Q: What does HSE06 give for H_i-V_Ga in beta-gallium oxide (on Ga bonded to 4 O at 1.84 Å on average, magnetization 1 μB per cell at charge -1 and 0 μB per cell at charge -2, not the lowest-energy form at charge -2) (remark: the host also self-traps holes; such barriers missed their lab check, and real ones can be far lower)?
A: The Marcus barrier height for hole trapping at the defect with charge -2 is 0.18 eV.